DFT results

1. MoRu5 [No. 65]: DFT (PBEsol) density 12.17 g/cm³, mean distance to the nearest neighbour 2.662 Å, lattice constant a 3.791 Å, lattice constant b 11.43 Å, lattice constant c 3.787 Å, mean distance from the Ru site to its 12 nearest neighbours 2.682 Å
2. TlRuCrO6 [No. 163]: DFT (r2SCAN) density 7.144 g/cm³, mean distance to the nearest neighbour 1.960 Å, lattice constant a 5.086 Å, lattice constant c 9.408 Å
3. Cs2CuSbCl6 [No. 225]: DFT (PBEsol) density 4.076 g/cm³, mean distance to the nearest neighbour 2.722 Å, lattice constant a 10.27 Å, mean distance from the Sb site to its 4 nearest neighbours 2.661 Å
4. Mo2CrMn [No. 225]: DFT (r2SCAN) density 9.314 g/cm³, mean distance to the nearest neighbour 2.586 Å, lattice constant a 5.973 Å, mean distance from the Mo site to its 8 nearest neighbours 2.586 Å
5. Hf3NbN4 [No. 69]: DFT (r2SCAN) density 12.53 g/cm³, mean distance to the nearest neighbour 2.217 Å, lattice constant a 6.397 Å, lattice constant b 8.995 Å, lattice constant c 12.61 Å
6. NdRh2Cd [Pmma]: DFT (PBEsol) density 9.634 g/cm³, mean distance to the nearest neighbour 2.710 Å, lattice constant a 5.254 Å, lattice constant b 4.334 Å, lattice constant c 7.002 Å, mean distance from the Rh site to its first shell of neighbours 2.764 Å
7. SrPd4O8 [R-3m]: DFT (r2SCAN) density 5.431 g/cm³, mean distance to the nearest neighbour 2.077 Å, lattice constant a 6.190 Å, lattice constant c 17.73 Å, mean distance from the Sr site to its 6 nearest neighbours 2.563 Å
8. CuCrTe2 [No. 166]: DFT (r2SCAN) density 5.594 g/cm³, mean distance to the nearest neighbour 2.509 Å, lattice constant a 4.049 Å, lattice constant c 23.25 Å, mean distance from the Cu site to its 2 nearest neighbours 2.429 Å
9. C4Br4S3 [No. 2]: rVV10 density 3.135 g/cm³, mean distance to the nearest neighbour 1.741 Å, lattice constant a 7.676 Å, lattice constant b 8.166 Å, lattice constant c 8.836 Å, mean distance from the Br site to its first shell of neighbours 2.095 Å
10. MgVF6 [C2/m], C2/m order with 56% unlike pairs: hybrid DFT (HSE06) density 2.781 g/cm³, mean distance to the nearest neighbour 1.815 Å, lattice constant a 17.80 Å, lattice constant b 5.445 Å, lattice constant c 7.769 Å, β of the conventional cell 115.8 °
11. thorium diselenide [No. 129]: DFT (PBEsol) density 8.572 g/cm³, mean distance to the nearest neighbour 2.923 Å, lattice constant a 4.457 Å, lattice constant c 7.606 Å, mean distance from the Th site to its 9 nearest neighbours 3.079 Å; vs lab value: ThSe2 (orthorhombic, Pnma): density = 8.5 g/cm³ (298 K)
12. Cd3GeO [No. 221]: DFT (r2SCAN) density 7.432 g/cm³, mean distance to the nearest neighbour 2.472 Å, lattice constant a 4.565 Å, mean distance from the Cd site to its 2 nearest neighbours 2.283 Å
13. TlYbSe2 [No. 194]: DFT (PBEsol) density 8.262 g/cm³, mean distance to the nearest neighbour 2.914 Å, lattice constant a 4.026 Å, lattice constant c 15.33 Å, mean distance from the Tl site to its 6 nearest neighbours 3.247 Å
14. Ag2Se3 [No. 43]: DFT (PBEsol) density 6.286 g/cm³, mean distance to the nearest neighbour 2.495 Å, lattice constant a 12.48 Å, lattice constant b 17.82 Å, lattice constant c 4.303 Å, mean distance from the Se site to its first shell of neighbours 2.439 Å
15. K2PbAs2 [No. 72]: DFT (r2SCAN) density 4.064 g/cm³, mean distance to the nearest neighbour 2.986 Å, lattice constant a 7.317 Å, lattice constant b 13.57 Å, lattice constant c 7.165 Å, mean distance from the Pb site to its 4 nearest neighbours 2.731 Å
16. NiAg5In4 [No. 12]: DFT (r2SCAN) density 8.542 g/cm³, mean distance to the nearest neighbour 2.686 Å, lattice constant a 17.84 Å, lattice constant b 4.217 Å, lattice constant c 5.535 Å, β of the conventional cell 99.14 °
17. NbCo3Ge2 [No. 123]: DFT (PBEsol) density 9.317 g/cm³, mean distance to the nearest neighbour 2.459 Å, lattice constant a 2.822 Å, lattice constant c 9.288 Å, mean distance from the Ge site to its 8 nearest neighbours 2.437 Å
18. TaWFe4 [P-3m1]: DFT (r2SCAN) density 12.33 g/cm³, mean distance to the nearest neighbour 2.512 Å, lattice constant a 4.827 Å, lattice constant c 7.850 Å, mean distance from the W site to its 16 nearest neighbours 2.847 Å
19. Ta2Pd4Ag3 [No. 12]: DFT (PBEsol) density 13.19 g/cm³, mean distance to the nearest neighbour 2.738 Å, lattice constant a 8.706 Å, lattice constant b 3.914 Å, lattice constant c 8.533 Å, β of the conventional cell 105.9 °
20. tritungsten carbide [No. 62]: DFT (r2SCAN) density 18.00 g/cm³, mean distance to the nearest neighbour 2.172 Å, lattice constant a 5.548 Å, lattice constant b 7.538 Å, lattice constant c 4.972 Å, mean distance from the W site to its 2 nearest neighbours 2.202 Å
21. TiNi3 [R-3m]: DFT (r2SCAN) density 8.148 g/cm³, mean distance to the nearest neighbour 2.476 Å, lattice constant a 5.055 Å, lattice constant c 18.56 Å, shortest distance from Ni to another atom 2.441 Å
22. Ti3AlN [Pm-3m], +1.2% uniaxial strain along [001]: DFT (r2SCAN) density 4.399 g/cm³, mean distance to the nearest neighbour 2.222 Å, shortest distance from N to its first shell of neighbours 2.045 Å, longest distance from N to its first shell of neighbours 2.083 Å, mean transverse strain -0.655 %
23. La4SbP2Te [No. 10]: DFT (r2SCAN) density 5.785 g/cm³, mean distance to the nearest neighbour 3.086 Å, lattice constant a 7.653 Å, lattice constant b 4.419 Å, lattice constant c 7.787 Å, β of the conventional cell 109.1 °
24. Sr2PtGe [R3m]: DFT (r2SCAN) density 5.381 g/cm³, mean distance to the nearest neighbour 2.879 Å, lattice constant a 4.396 Å, lattice constant c 24.50 Å, mean distance from the Pt site to its 3 nearest neighbours 2.538 Å